K2ZnSnSe4 (space group I-42m) / r²SCAN / G_VRH 15.79 GPa / E_Hill 39.16 GPa / C11 42.82 GPa / C12 14.12 GPa / C13 9.47 GPa
La3Li2Sn2 (space group Immm) / MACE-MPA-0 (machine-learned potential) / G_VRH 16.83 GPa / E_Hill 43.77 GPa / ν_VRH 0.300 / polycrystalline longitudinal elastic wave velocity v_l 3.307 km/s / v_t (polycrystal) 1.768 km/s / Debye temperature from elastic constants 190.4 K
orthorhombic SrLi2Cu (space group Cmcm) / GGA-PBEsol / G_VRH 12.90 GPa / E_Hill 32.58 GPa / ν_VRH 0.263 / polycrystalline longitudinal elastic wave velocity v_l 3.699 km/s / v_t (polycrystal) 2.099 km/s / Debye temperature from elastic constants 242.9 K
tetragonal HfAlN (space group P4/nmm) / PET-OMat-S (machine-learned potential) / G_VRH 87.78 GPa / E_Hill 224.6 GPa / C11 269.6 GPa / C12 155.8 GPa / C13 111.8 GPa / C33 240.0 GPa